When monoclinic ordered BaCa2Si1.5Ge0.5O7 (space group Pm) is calculated with r2SCAN meta-GGA, the ⟨d_NN⟩ (Ca site, 4-fold coordination) is 2.270 angstrom.